{"compound": "Bi4 O5 S1", "space_group": "Ccc2", "method": "r²SCAN", "formation energy per atom [eV/atom]": -1.15}